Simulation summary

## isolated neutral H–Kr diatomic system, lowest electronic state found, classical scattering by the repulsive part of the potential, Kr striking H at rest, by laboratory energy
scalar-relativistic r2SCAN results
remark: not checked against measurements
S_n at 8413 eV: 201 eV Å²
S_n at 25240 eV: 257 eV Å²
S_n at 84133 eV: 289 eV Å²
S_n at 252399 eV: 275 eV Å²

## isolated neutral He–N diatomic system, lowest electronic state found, classical scattering by the repulsive part of the potential, He striking N at rest, by laboratory energy
scalar-relativistic r2SCAN results
remark: not checked against measurements
S_n at 129 eV: 25.4 eV Å²
S_n at 386 eV: 33.9 eV Å²
S_n at 1286 eV: 33.7 eV Å²
S_n at 3857 eV: 24.6 eV Å²